DFT results

According to r2SCAN meta-GGA, La1 Zn4 [#139] has a resistivity times mean free path, ρλ (along c) of 12.57 10⁻¹⁶ Ω m².
According to DFT (PBEsol), Hf2 Nb1 Zn1 [#123] (remark: doubtful: two programs disagree under PBEsol) has a resistivity times mean free path, ρλ (along c) of 13.45 10⁻¹⁶ Ω m².
At the r2SCAN meta-GGA level, In2AlNSb2 [P3m1] (at 6 GPa) shows a resistivity times mean free path, ρλ (along c) of 78.69 10⁻¹⁶ Ω m².
At the r2SCAN meta-GGA level, Ca4CuZn [P4/mmm] shows a resistivity times mean free path, ρλ (along c) of 14.44 10⁻¹⁶ Ω m².
According to r2SCAN meta-GGA, Mo3 Nb1 Ti1 [#160] has a resistivity times mean free path, ρλ (along c) of 10.90 10⁻¹⁶ Ω m².
According to r2SCAN meta-GGA, B1 HfN (+1.6% [111] uniaxial strain) has a resistivity times mean free path, ρλ (along c) of 6.580 10⁻¹⁶ Ω m², an energy relative to the unstrained cell of 2.871 meV/atom and a uniaxial stress, positive in tension of 4.963 GPa.
According to r2SCAN meta-GGA, Sb3 Si1 V2 [#115] (at the lattice parameters of Ti2SiSb3) has a resistivity times mean free path, ρλ (along c) of 45.95 10⁻¹⁶ Ω m².
According to r2SCAN meta-GGA, HfZrVN3 [P3m1] (remark: not the ground state; doubtful) has a resistivity times mean free path, ρλ (along c) of 11.39 10⁻¹⁶ Ω m².